Simulation summary

At the r2SCAN+rVV10 level, a short-circuited TiN(111)/Al$_{0.67}$Sc$_{0.33}$N(0001)/TiN(111) capacitor with a wurtzite film and Ti-terminated electrodes (8 cation planes thick, ordered alloy with zigzag chains of the rarer cation, rock-salt TiN strained to fit the film, abrupt single-domain model, polarized from bottom to top, with one added N atom in the layer of cation plane 6 from the bottom, one per 55 Å², neutral cell, planes counted from the interface that the polarization points away from) (remark: not checked against measurements; the electrode is strained by up to 5.6%) shows a defect-induced band shift relative to the Fermi level in cation plane 7 of 0.25 eV and a defect-induced band shift relative to the Fermi level in cation plane 8 of 0.16 eV.